Relaxed structures from a DFT study of interstitial O near the interface of amorphous ZrO2 on amorphous SiO2

They can include metastable forms and reference structures, such as a clean host or a free molecule. Learned potentials proposed many of the starting structures, and made any amorphous part.

A periodic cell (O151Si35Zr40, charge +1, net moment 1 μB), relaxed in r2SCAN:
226
Lattice="11 0 0 0 11 0 0 0 24.5741" pbc="T T T"
O 7.045 3.716 0.113
Zr 8.055 7.374 0.106
Si 8.009 2.397 0.211
Zr 3.287 10.775 0.24
O 0.772 8.703 0.506
O 1.227 3.296 0.563
O 7.045 1.273 0.946
Zr 4.344 7.594 0.912
O 9.323 2.826 1.1
Zr 10.635 4.664 1.173
O 6.259 8.012 1.246
O 1.598 0.296 1.291
Zr 10.787 10.353 1.299
O 9.048 8.747 1.392
O 8.737 5.882 1.502
Zr 7.263 10.095 1.488
O 3.979 0.877 1.894
O 9.05 0.162 2.028
O 3.353 9.242 1.953
Zr 2.253 2.152 2.096
O 0.648 5.938 2.33
O 4.191 3.363 2.514
O 3.465 6.691 2.515
Zr 5.688 1.958 2.716
O 0.232 1.583 3.007
O 7.403 3.03 3.015
O 0.216 9.148 2.994
O 5.841 10.789 2.96
Zr 9.28 1.928 3.144
Zr 7.884 5.014 3.185
O 9.833 4.171 3.261
Zr 1.692 7.697 3.254
O 7.542 9.116 3.312
Zr 9.355 8.274 3.419
O 1.669 3.596 3.456
Zr 3.727 10.47 3.55
Zr 3.946 5.039 3.708
O 5.952 5.466 3.688
O 2.589 1.056 3.987
O 8.195 0.607 4.413
Zr 0.377 5.058 4.398
O 8.348 6.643 4.369
O 10.938 7.162 4.494
O 2.731 8.801 4.588
O 5.401 1.7 4.671
O 2.208 6.022 4.676
Zr 6.708 10.086 4.89
Zr 1.139 2.035 5.035
O 9.995 2.357 5.251
O 9.236 9.108 5.338
O 4.708 10.198 5.286
O 3.873 3.861 5.404
O 7.626 4.397 5.535
O 6.169 8.163 5.517
O 0.288 0.175 5.687
O 4.487 6.279 5.671
Zr 6.546 6.188 5.756
O 1.258 3.902 5.903
Zr 9.213 0.364 6.116
O 10.179 5.343 6.126
Zr 4.16 8.376 6.223
Zr 9.84 7.363 6.316
Zr 4.482 2.161 6.389
O 2.422 1.587 6.706
Zr 9.073 3.646 6.666
Zr 2.779 5.172 6.673
O 7.312 10.656 6.766
O 8.06 6.79 7.151
O 0.516 8.086 7.223
Zr 0.941 10.132 7.218
O 8.443 1.817 7.288
O 2.846 9.723 7.447
O 3.198 7.024 7.585
O 4.907 0.553 7.662
O 5.957 2.862 7.663
O 9.836 10.213 7.819
O 3.444 3.663 8.03
O 5.13 8.742 8.001
O 1.279 5.502 8.146
O 0.058 3.038 8.161
O 5.843 5.742 8.185
Zr 6.799 0.959 8.33
Zr 1.874 2.254 8.598
O 8.827 4.227 8.625
O 0.887 0.437 8.773
Zr 1.679 7.408 8.915
Zr 7.819 6.04 9.06
Zr 4.046 10.336 9.102
Zr 5.148 3.978 9.324
Zr 10.856 4.622 9.381
O 9.825 6.502 9.381
Zr 4.92 7.355 9.428
O 3.335 1.264 9.662
O 6.109 10.438 9.742
Zr 10.093 10.653 9.717
O 8.534 1.1 9.769
O 3.194 8.496 9.782
O 0.423 8.917 9.773
O 6.947 7.591 9.941
O 3.782 5.779 10.03
O 6.015 2.178 10.154
O 6.89 4.625 10.322
O 1.412 3.53 10.481
O 1.086 6.247 10.647
Zr 7.978 2.907 10.729
O 9.052 9.222 10.778
O 4.056 3.635 11.133
O 9.867 3.676 11.064
Zr 10.431 7.621 11.093
O 0.289 0.724 11.25
Zr 7.045 9.344 11.18
O 5.112 8.295 11.444
O 3.884 10.559 11.443
Zr 4.208 1.658 11.564
Zr 2.667 5.076 11.576
O 10.09 0.844 11.861
O 8.975 6.6 12.105
Zr 0.293 2.738 12.186
O 7.368 10.905 12.326
Si 4.186 9.27 12.371
O 2.411 1.964 12.56
O 7.83 2.459 12.614
O 0.39 7.837 12.78
O 5.438 1.548 13.083
Si 7.008 1.19 13.232
O 0.978 4.357 13.237
O 3.509 5.877 13.189
O 7.273 8.188 13.184
O 2.948 8.65 13.203
Si 8.402 7.036 13.531
O 5.238 9.719 13.56
Si 1.921 1.435 14.048
O 0.364 1.832 13.975
O 2.121 10.867 14.143
Si 0.076 7.628 14.342
Si 6.169 8.656 14.343
O 7.715 5.852 14.383
O 9.653 4.156 14.495
O 9.469 7.802 14.494
Si 4.33 6.024 14.573
O 5.361 7.297 14.61
Si 2.356 9.345 14.56
Si 0.228 4.608 14.71
O 7.44 0.913 14.761
O 5.073 4.596 14.811
O 0.446 6.182 14.931
O 2.807 2.212 15.122
O 0.976 8.72 15.108
Si 8.395 4.752 15.368
O 7.037 9.386 15.496
O 3.428 9.278 15.763
O 3.463 6.281 15.938
Si 7.651 10.857 15.948
O 7.22 3.795 15.967
O 0.708 3.883 16.059
Si 5.602 3.905 16.188
O 9.198 10.924 16.448
O 4.949 2.45 16.51
Si 3.397 2.005 16.614
O 9.138 5.441 16.621
O 3.076 0.502 17.072
O 0.295 1.439 17.08
Si 3.363 9.936 17.242
O 6.816 0.292 17.251
Si 0.893 2.944 17.362
O 5.068 4.836 17.423
Si 4.19 6.213 17.398
O 2.496 2.912 17.612
O 5.291 7.376 17.644
Si 9.984 0.666 17.669
O 4.757 9.861 17.971
Si 8.919 5.729 18.189
O 2.354 9.08 18.164
O 7.591 6.558 18.385
Si 6.171 10.396 18.412
O 9.133 1.823 18.458
O 3.078 6.486 18.543
O 0.153 3.478 18.705
O 10.176 6.578 18.715
O 7.022 9.056 18.746
Si 6.43 7.546 18.785
O 10.324 10.566 18.809
O 8.704 4.356 19
Si 2.585 7.884 19.244
Si 9.676 3.114 19.291
O 5.983 0.294 19.717
O 1.199 7.618 19.958
Si 10.659 7.24 20.096
O 5.903 7.145 20.267
Si 9.865 10.206 20.325
O 3.631 8.377 20.398
O 9.851 8.598 20.467
O 8.398 10.769 20.692
Si 6.998 0.532 20.929
O 9.666 2.876 20.907
O 7.191 2.118 21.048
O 10.474 6.155 21.295
Si 4.717 7.563 21.289
O 10.909 10.917 21.346
Si 8.355 2.874 21.865
O 3.951 6.277 21.904
O 7.811 4.347 22.244
O 6.279 10.997 22.267
O 5.39 8.503 22.453
Si 0.42 0.347 22.806
O 0.993 1.88 22.802
Si 10.685 6.586 22.844
O 1.061 7.5 22.786
O 5.195 4.215 22.901
O 2.588 4.118 22.963
Si 3.871 5.143 23.073
O 1.709 10.288 23.136
Si 6.109 9.735 23.228
O 8.549 2.071 23.278
O 9.448 7.479 23.323
Si 6.679 4.633 23.378
Si 1.974 2.814 23.712
Si 1.594 8.681 23.715
O 6.743 6.173 23.784
O 10.788 5.362 23.91
O 10.415 0.048 24.008
O 7.5 9.359 23.976
O 3.18 8.635 24.064
O 3.107 1.809 24.308
O 3.898 5.92 24.488
O 5.258 10.226 24.546

A periodic cell (O151Si35Zr40, charge +1, net moment 1 μB), relaxed in r2SCAN:
226
Lattice="11 0 0 0 11 0 0 0 24.5741" pbc="T T T"
O 7.022 3.702 0.099
Zr 8.044 7.376 0.111
Si 7.988 2.385 0.202
Zr 3.291 10.78 0.243
O 0.762 8.714 0.534
O 1.22 3.294 0.597
O 7.045 1.26 0.949
Zr 4.336 7.587 0.921
O 9.302 2.819 1.094
Zr 10.591 4.653 1.164
O 1.617 0.29 1.31
O 6.249 8.011 1.257
Zr 10.791 10.375 1.342
O 9.036 8.734 1.415
O 8.719 5.854 1.482
Zr 7.254 10.1 1.501
O 3.983 0.883 1.911
O 3.373 9.242 1.959
O 9.033 0.146 2.063
Zr 2.248 2.139 2.121
O 0.617 5.912 2.351
O 3.451 6.683 2.528
O 4.139 3.361 2.562
Zr 5.663 1.965 2.784
O 0.208 1.565 2.967
O 7.386 3.024 3.027
O 0.212 9.151 3.015
O 5.862 10.812 2.989
Zr 9.256 1.92 3.152
Zr 7.866 5.018 3.186
O 9.811 4.153 3.256
Zr 1.691 7.699 3.27
O 7.535 9.11 3.334
Zr 9.351 8.287 3.446
O 1.615 3.55 3.575
Zr 3.757 10.457 3.551
O 5.945 5.459 3.706
Zr 3.945 5.052 3.755
O 2.568 1.017 3.992
O 8.18 0.619 4.449
Zr 0.339 5.074 4.375
O 8.381 6.628 4.355
O 10.952 7.186 4.516
O 2.737 8.796 4.579
O 5.317 1.724 4.723
O 2.189 6.004 4.696
Zr 6.756 10.056 4.938
Zr 1.113 1.968 5.039
O 9.99 2.363 5.261
O 4.763 10.133 5.255
O 3.767 3.836 5.42
O 9.211 9.098 5.402
O 0.236 0.138 5.512
O 7.629 4.385 5.525
O 6.233 8.114 5.552
O 4.494 6.228 5.686
Zr 6.57 6.149 5.821
O 1.237 3.88 5.959
O 10.19 5.332 6.091
Zr 9.215 0.402 6.162
Zr 4.218 8.329 6.215
Zr 9.872 7.359 6.336
Zr 4.39 2.17 6.47
O 2.308 1.497 6.746
Zr 9.075 3.65 6.672
Zr 2.819 5.195 6.754
O 7.384 10.623 6.839
Zr 1.096 10.212 7.04
O 8.109 6.752 7.158
O 0.494 8.225 7.235
O 8.396 1.859 7.307
O 2.932 9.592 7.267
O 4.891 0.509 7.601
O 5.881 2.85 7.724
O 3.28 7.007 7.665
O 0.172 3.153 7.925
O 10.149 10.587 7.877
O 1.208 5.656 8.018
O 5.148 8.787 7.989
O 3.377 3.682 8.05
O 5.877 5.763 8.162
Zr 6.77 0.944 8.377
O 8.898 4.254 8.62
O 1.604 0.042 8.812
Zr 1.795 2.114 8.837
Zr 1.663 7.513 8.89
Zr 3.86 10.418 9.018
Zr 7.812 6.052 9.097
Zr 10.902 4.726 9.32
O 9.839 6.571 9.345
Zr 5.114 3.981 9.383
Zr 4.933 7.434 9.415
O 3.55 1.479 9.639
O 8.499 1.071 9.82
O 3.188 8.554 9.77
O 6.043 10.498 9.756
Zr 10.331 10.766 9.822
O 6.984 7.662 9.898
O 0.437 8.951 9.88
O 3.865 5.798 10.067
O 6.048 2.22 10.228
O 0.279 1.475 10.279
O 6.899 4.628 10.295
O 1.476 3.698 10.396
O 1.098 6.302 10.546
Zr 8.041 2.901 10.693
O 9.129 9.363 10.848
O 9.894 3.809 11.019
Zr 10.392 7.651 11.09
Zr 7.088 9.436 11.123
O 4.052 3.672 11.239
O 5.13 8.373 11.412
O 3.831 10.631 11.428
Zr 4.316 1.69 11.59
Zr 2.675 5.152 11.572
Zr 0.295 2.692 11.968
O 8.866 6.641 12.011
Si 4.174 9.327 12.325
O 7.335 10.925 12.361
O 2.366 1.881 12.476
O 7.945 2.457 12.586
O 0.428 7.615 12.748
O 10.718 0.919 12.826
O 5.517 1.647 13.138
O 2.931 8.659 13.127
O 0.96 4.265 13.227
O 3.46 5.943 13.212
O 7.239 8.236 13.157
Si 7.084 1.241 13.252
Si 8.34 7.049 13.466
O 5.178 9.769 13.56
Si 1.931 1.357 13.946
O 0.263 1.718 13.956
O 2.068 10.812 14.143
O 7.665 5.859 14.321
Si 0.064 7.523 14.307
Si 6.137 8.706 14.309
O 9.461 7.761 14.409
O 9.592 4.155 14.478
Si 2.334 9.28 14.511
Si 4.308 6.075 14.577
O 5.342 7.343 14.602
Si 0.185 4.544 14.663
O 7.524 0.958 14.778
O 5.041 4.638 14.785
O 2.703 2.195 15.05
O 0.416 6.104 14.967
O 0.957 8.643 15.04
Si 8.346 4.78 15.332
O 7.01 9.425 15.467
O 3.391 9.227 15.727
O 7.18 3.811 15.932
Si 7.658 10.867 15.945
O 0.617 3.759 16.002
O 3.458 6.31 15.956
Si 5.563 3.913 16.144
O 4.898 2.449 16.397
Si 3.357 1.989 16.53
O 9.195 10.857 16.478
O 9.051 5.508 16.59
O 3.076 0.48 16.984
O 0.294 1.362 17.089
O 6.813 0.31 17.244
Si 3.355 9.915 17.192
Si 0.862 2.883 17.334
O 5.028 4.803 17.409
Si 4.191 6.207 17.409
O 2.471 2.887 17.546
Si 9.982 0.604 17.69
O 5.323 7.338 17.652
O 4.76 9.847 17.902
Si 8.91 5.719 18.178
O 2.356 9.088 18.151
Si 6.159 10.393 18.384
O 9.13 1.769 18.465
O 7.613 6.553 18.504
O 3.089 6.5 18.561
O 0.149 3.427 18.686
O 10.192 6.532 18.71
O 7.014 9.059 18.729
Si 6.433 7.546 18.812
O 10.331 10.524 18.843
O 8.703 4.311 18.93
Si 2.578 7.9 19.244
Si 9.666 3.079 19.271
O 5.953 0.269 19.706
O 1.184 7.634 19.945
Si 10.654 7.219 20.089
O 5.876 7.177 20.291
O 3.605 8.401 20.412
Si 9.843 10.172 20.351
O 9.826 8.562 20.478
O 8.37 10.739 20.691
Si 6.973 0.51 20.916
O 9.643 2.873 20.89
O 7.175 2.096 21.031
O 10.49 6.14 21.298
Si 4.684 7.58 21.306
O 10.867 10.892 21.389
Si 8.332 2.862 21.851
O 3.916 6.289 21.912
O 7.784 4.334 22.228
O 6.255 10.986 22.261
O 5.36 8.502 22.485
Si 0.397 0.347 22.836
O 0.971 1.881 22.828
Si 10.682 6.581 22.845
O 1.048 7.509 22.806
O 5.174 4.226 22.892
O 2.567 4.12 22.98
Si 3.849 5.148 23.076
Si 6.099 9.736 23.238
O 1.692 10.294 23.16
O 8.532 2.065 23.266
O 9.438 7.463 23.326
Si 6.662 4.63 23.371
Si 1.959 2.816 23.735
Si 1.578 8.688 23.74
O 6.739 6.166 23.788
O 10.787 5.353 23.909
O 7.492 9.359 23.982
O 10.404 0.06 24.053
O 3.166 8.64 24.082
O 3.097 1.812 24.323
O 3.885 5.919 24.494
O 5.259 10.235 24.56

A periodic cell (O151Si35Zr40, charge +2), relaxed in r2SCAN:
226
Lattice="11 0 0 0 11 0 0 0 24.5741" pbc="T T T"
O 6.991 3.481 0.106
Zr 8.095 7.353 0.094
Si 8.121 2.301 0.222
Zr 3.295 10.677 0.248
O 1.289 3.313 0.519
O 0.914 8.559 0.506
Zr 4.364 7.499 0.851
O 7.422 1.065 1.065
O 9.362 2.884 1.127
Zr 10.642 4.639 1.149
Zr 10.816 10.218 1.191
O 1.614 0.256 1.343
O 6.263 8.002 1.281
O 9.007 8.895 1.392
O 8.776 5.927 1.515
Zr 7.089 9.964 1.497
O 4.051 0.848 1.859
O 3.426 9.212 1.884
Zr 2.417 2.124 1.953
O 0.626 5.894 2.346
O 9.786 0.35 2.445
O 3.511 6.632 2.448
O 4.128 3.352 2.613
Zr 5.678 1.94 2.908
O 0.457 2.183 2.937
O 0.272 9.048 2.916
O 7.359 3.095 3.006
O 5.8 10.782 3.015
Zr 9.186 2.039 3.229
Zr 7.898 5.122 3.227
Zr 1.711 7.611 3.168
O 9.774 4.213 3.319
O 7.573 9.191 3.341
O 1.266 3.357 3.358
Zr 9.408 8.384 3.486
Zr 3.676 10.429 3.545
O 6 5.556 3.747
Zr 4.048 5.103 3.8
O 2.581 1.084 3.941
O 8.064 0.712 4.424
O 8.453 6.712 4.385
Zr 0.253 5.15 4.455
O 2.2 5.933 4.544
O 2.741 8.737 4.498
O 10.987 7.225 4.557
O 5.362 1.754 4.791
Zr 6.679 10.076 4.957
Zr 1.23 2.028 5.18
O 10.012 2.347 5.235
O 4.689 10.151 5.241
O 3.685 3.769 5.336
O 9.275 9.193 5.381
O 0.289 0.198 5.54
O 6.165 8.111 5.502
O 7.655 4.445 5.571
O 4.473 6.159 5.708
O 1.17 3.97 5.84
Zr 6.551 6.164 5.929
Zr 9.206 0.405 6.102
O 10.129 5.404 6.175
Zr 4.149 8.317 6.201
Zr 9.812 7.392 6.368
Zr 4.402 2.239 6.559
Zr 9.098 3.629 6.73
Zr 2.717 5.138 6.721
O 2.341 1.595 6.816
O 7.36 10.621 6.806
Zr 1.012 10.125 7.051
O 8.051 6.876 7.213
O 2.907 9.679 7.194
O 8.379 1.843 7.261
O 0.467 8.152 7.261
O 3.127 7.024 7.547
O 4.893 0.526 7.585
O 5.916 2.874 7.761
O 10.052 10.549 7.84
O 3.435 3.726 8.011
O 5.092 8.75 7.959
O 0.051 3.054 8.09
O 1.199 5.557 8.096
O 5.866 5.793 8.161
Zr 6.769 0.937 8.382
O 8.808 4.258 8.628
O 1.478 0.026 8.78
Zr 1.669 2.084 8.916
Zr 1.629 7.428 8.936
Zr 3.831 10.426 8.982
Zr 7.793 6.077 9.142
Zr 5.085 4.011 9.406
Zr 10.841 4.664 9.365
O 9.81 6.545 9.366
Zr 4.896 7.443 9.441
O 3.487 1.445 9.621
O 3.144 8.562 9.713
O 5.998 10.478 9.733
O 8.456 1.081 9.8
O 0.39 8.912 9.845
Zr 10.277 10.733 9.799
O 6.934 7.668 9.934
O 3.784 5.825 10.042
O 5.996 2.219 10.234
O 6.853 4.656 10.327
O 0.258 1.359 10.419
O 1.425 3.642 10.432
O 1.05 6.273 10.619
Zr 7.976 2.904 10.709
O 9.082 9.356 10.838
O 9.845 3.756 11.042
Zr 10.366 7.656 11.113
Zr 7.041 9.444 11.142
O 4.01 3.675 11.217
O 5.072 8.371 11.419
O 3.788 10.622 11.432
Zr 4.254 1.679 11.581
Zr 2.613 5.122 11.604
Zr 0.235 2.65 12.037
O 8.866 6.633 12.047
Si 4.139 9.334 12.348
O 7.304 10.96 12.332
O 2.33 1.877 12.505
O 7.874 2.487 12.601
O 0.389 7.759 12.765
O 10.669 0.929 12.982
O 5.452 1.64 13.128
Si 7.023 1.256 13.247
O 0.971 4.28 13.2
O 3.447 5.94 13.195
O 7.229 8.243 13.157
O 2.922 8.668 13.185
Si 8.336 7.065 13.496
O 5.179 9.78 13.55
Si 1.932 1.373 13.996
O 0.273 1.76 14.056
O 2.071 10.829 14.199
Si 0.048 7.585 14.325
Si 6.122 8.71 14.31
O 9.602 4.159 14.427
O 7.668 5.876 14.355
O 9.442 7.793 14.444
Si 0.188 4.573 14.636
Si 4.297 6.073 14.56
O 5.325 7.345 14.583
Si 2.337 9.299 14.572
O 7.47 0.963 14.763
O 5.036 4.641 14.774
O 0.41 6.136 14.908
O 2.728 2.224 15.069
O 0.961 8.659 15.103
Si 8.359 4.758 15.315
O 6.995 9.426 15.468
O 3.411 9.254 15.78
O 7.181 3.802 15.911
O 3.438 6.314 15.931
Si 7.622 10.882 15.933
O 0.634 3.805 15.978
Si 5.567 3.933 16.139
O 4.896 2.482 16.438
O 9.157 10.907 16.466
Si 3.355 2.021 16.561
O 9.108 5.418 16.584
O 3.066 0.511 17.014
O 0.267 1.412 17.078
O 6.752 0.329 17.212
Si 3.344 9.949 17.243
Si 0.847 2.931 17.317
O 5.057 4.858 17.39
Si 4.187 6.241 17.376
O 2.451 2.921 17.559
O 5.292 7.408 17.597
Si 9.96 0.643 17.671
O 4.713 9.9 18.03
Si 8.898 5.713 18.149
O 2.328 9.107 18.175
O 7.601 6.591 18.349
Si 6.152 10.435 18.394
O 9.116 1.794 18.481
O 3.092 6.514 18.539
O 0.113 3.492 18.651
O 10.173 6.532 18.686
Si 6.435 7.58 18.729
O 7.017 9.095 18.704
O 10.315 10.531 18.794
O 8.661 4.346 18.976
Si 2.567 7.898 19.237
Si 9.653 3.117 19.267
O 6.034 0.343 19.704
O 1.178 7.604 19.941
Si 10.643 7.206 20.061
O 5.901 7.173 20.21
Si 9.873 10.162 20.305
O 3.597 8.375 20.419
O 9.822 8.555 20.448
O 8.434 10.763 20.723
Si 7.034 0.531 20.93
O 9.693 2.898 20.89
O 7.229 2.109 21.127
Si 4.717 7.542 21.242
O 10.458 6.124 21.273
O 10.967 10.838 21.309
O 3.986 6.225 21.841
Si 8.425 2.861 21.896
O 6.286 10.955 22.242
O 7.878 4.32 22.342
O 5.407 8.44 22.441
O 1.103 7.426 22.742
Si 0.45 0.281 22.766
O 1.029 1.811 22.788
Si 10.713 6.535 22.812
O 2.63 4.041 22.872
O 5.235 4.178 22.881
Si 3.895 5.087 22.997
Si 6.122 9.688 23.185
O 1.734 10.222 23.153
O 8.692 2.038 23.292
O 9.509 7.452 23.349
Si 6.7 4.527 23.447
Si 1.996 2.782 23.669
Si 1.666 8.587 23.671
O 10.803 5.313 23.886
O 10.419 10.974 23.95
O 6.77 6.047 23.961
O 3.256 8.576 23.998
O 7.488 9.279 23.95
O 3.104 1.781 24.35
O 3.874 5.856 24.42
O 5.293 10.211 24.526

A periodic cell (O151Si35Zr40, charge +2), relaxed in r2SCAN:
226
Lattice="11 0 0 0 11 0 0 0 24.5741" pbc="T T T"
O 7.022 3.705 0.121
Zr 8.045 7.378 0.096
Si 7.998 2.396 0.21
Zr 3.279 10.756 0.235
O 0.77 8.676 0.5
O 1.21 3.295 0.586
Zr 4.348 7.588 0.894
O 7.046 1.268 0.96
O 9.305 2.832 1.11
Zr 10.608 4.663 1.159
O 1.584 0.269 1.307
O 6.257 8.026 1.254
Zr 10.767 10.319 1.273
O 9.043 8.746 1.396
O 8.733 5.883 1.504
Zr 7.252 10.091 1.491
O 3.965 0.872 1.903
O 3.353 9.236 1.944
O 9.056 0.16 2.044
Zr 2.233 2.114 2.09
O 0.641 5.907 2.346
O 3.469 6.69 2.506
O 4.14 3.369 2.55
Zr 5.663 1.964 2.716
O 0.227 1.591 2.984
O 7.384 3.033 3.027
O 0.216 9.136 2.99
O 5.833 10.793 2.965
Zr 9.245 1.926 3.15
Zr 7.888 5.02 3.186
Zr 1.694 7.687 3.247
O 9.815 4.163 3.275
O 7.542 9.121 3.322
Zr 9.354 8.279 3.427
O 1.567 3.51 3.541
Zr 3.722 10.454 3.548
Zr 3.986 5.079 3.72
O 5.967 5.496 3.7
O 2.559 1.023 3.985
O 8.184 0.613 4.428
Zr 0.348 5.066 4.398
O 8.364 6.642 4.379
O 10.945 7.166 4.505
O 2.744 8.78 4.581
O 5.38 1.713 4.668
O 2.211 5.996 4.656
Zr 6.702 10.092 4.894
Zr 1.127 1.985 5.061
O 9.996 2.339 5.258
O 4.702 10.206 5.292
O 3.854 3.865 5.402
O 9.235 9.108 5.355
O 7.628 4.402 5.545
O 6.173 8.17 5.531
O 0.282 0.138 5.685
O 4.492 6.284 5.676
Zr 6.562 6.196 5.78
O 1.274 3.909 5.907
Zr 9.21 0.344 6.137
O 10.192 5.329 6.135
Zr 4.168 8.391 6.237
Zr 9.851 7.369 6.324
Zr 4.477 2.17 6.396
O 2.423 1.595 6.708
Zr 9.07 3.635 6.677
Zr 2.817 5.197 6.69
O 7.305 10.66 6.772
O 8.075 6.792 7.157
O 0.523 8.084 7.227
Zr 0.931 10.127 7.246
O 8.447 1.809 7.315
O 2.842 9.724 7.461
O 3.224 7.034 7.604
O 4.903 0.555 7.662
O 5.957 2.861 7.668
O 9.842 10.238 7.847
O 3.455 3.671 8.026
O 5.134 8.757 8.015
O 0.077 3.082 8.056
O 1.295 5.515 8.125
O 5.857 5.747 8.183
Zr 6.787 0.961 8.346
Zr 1.888 2.264 8.622
O 8.836 4.232 8.624
O 0.89 0.47 8.771
Zr 1.688 7.416 8.925
Zr 7.828 6.052 9.074
Zr 4.05 10.335 9.117
Zr 5.154 3.984 9.342
Zr 10.859 4.64 9.361
O 9.841 6.515 9.36
Zr 4.924 7.355 9.438
O 3.354 1.278 9.657
O 8.548 1.132 9.752
O 3.199 8.497 9.794
O 0.438 8.931 9.769
O 6.113 10.452 9.75
Zr 10.117 10.682 9.769
O 6.956 7.607 9.935
O 3.792 5.775 10.038
O 6.027 2.191 10.162
O 6.897 4.636 10.33
O 1.404 3.516 10.434
O 1.086 6.235 10.628
Zr 7.986 2.923 10.748
O 9.061 9.233 10.786
O 9.876 3.701 11.039
O 4.047 3.632 11.139
Zr 10.435 7.629 11.092
O 0.342 0.72 11.234
Zr 7.053 9.348 11.192
O 5.119 8.299 11.437
O 3.887 10.562 11.439
Zr 4.21 1.658 11.581
Zr 2.66 5.07 11.593
O 10.086 0.864 11.817
O 8.97 6.606 12.074
Zr 0.28 2.703 12.154
O 7.384 10.943 12.297
Si 4.195 9.273 12.37
O 2.407 1.955 12.557
O 7.839 2.487 12.633
O 0.412 7.812 12.765
O 5.451 1.56 13.086
Si 7.024 1.206 13.238
O 0.98 4.336 13.209
O 3.501 5.885 13.184
O 7.288 8.198 13.175
O 2.964 8.655 13.208
Si 8.408 7.031 13.512
O 5.266 9.73 13.538
Si 1.907 1.428 14.046
O 0.351 1.839 13.969
O 2.095 10.859 14.136
Si 0.092 7.607 14.331
Si 6.181 8.659 14.338
O 7.712 5.849 14.354
O 9.65 4.16 14.476
O 9.485 7.784 14.47
Si 4.33 6.033 14.569
O 5.363 7.305 14.585
Si 2.358 9.345 14.564
Si 0.231 4.589 14.688
O 7.455 0.903 14.755
O 5.069 4.603 14.798
O 0.466 6.16 14.911
O 2.8 2.2 15.116
O 0.986 8.699 15.101
Si 8.393 4.754 15.35
O 7.047 9.38 15.492
O 3.433 9.296 15.763
O 7.218 3.794 15.943
O 3.472 6.298 15.934
O 0.699 3.865 16.041
Si 7.656 10.851 15.951
Si 5.602 3.91 16.174
O 4.947 2.456 16.49
O 9.198 10.918 16.457
Si 3.398 2.009 16.611
O 9.121 5.457 16.604
O 3.089 0.509 17.085
O 0.299 1.431 17.079
O 6.799 0.291 17.237
Si 3.364 9.941 17.25
Si 0.891 2.94 17.355
O 5.072 4.839 17.41
Si 4.203 6.222 17.393
O 2.496 2.921 17.599
O 5.318 7.375 17.628
Si 9.991 0.659 17.673
O 4.754 9.847 17.987
Si 8.922 5.727 18.179
O 2.348 9.086 18.164
O 7.607 6.565 18.415
Si 6.17 10.399 18.409
O 9.139 1.81 18.468
O 3.099 6.502 18.543
O 0.154 3.475 18.698
O 10.189 6.564 18.7
O 7.031 9.065 18.743
Si 6.44 7.554 18.785
O 10.334 10.556 18.809
O 8.704 4.346 18.978
Si 2.584 7.891 19.245
Si 9.678 3.112 19.287
O 5.99 0.303 19.711
O 1.199 7.607 19.955
Si 10.659 7.232 20.082
O 5.892 7.161 20.264
Si 9.866 10.196 20.32
O 3.616 8.388 20.412
O 9.85 8.588 20.462
O 8.404 10.769 20.696
Si 7.004 0.534 20.924
O 9.665 2.889 20.908
O 7.193 2.12 21.055
O 10.465 6.148 21.285
Si 4.707 7.568 21.288
O 10.914 10.905 21.344
Si 8.356 2.881 21.866
O 3.945 6.278 21.905
O 7.808 4.35 22.259
O 6.279 10.994 22.261
O 5.385 8.495 22.466
Si 0.415 0.343 22.801
O 0.984 1.877 22.818
Si 10.678 6.579 22.829
O 1.055 7.491 22.775
O 5.185 4.212 22.901
O 2.577 4.114 22.977
Si 3.861 5.14 23.068
O 1.704 10.285 23.149
Si 6.105 9.738 23.222
O 8.55 2.077 23.283
O 9.444 7.471 23.323
Si 6.665 4.628 23.384
Si 1.959 2.817 23.728
Si 1.59 8.668 23.705
O 6.727 6.165 23.81
O 10.781 5.358 23.904
O 10.405 0.037 24.002
O 7.493 9.363 23.982
O 3.175 8.629 24.058
O 3.078 1.81 24.352
O 3.89 5.914 24.488
O 5.25 10.233 24.542
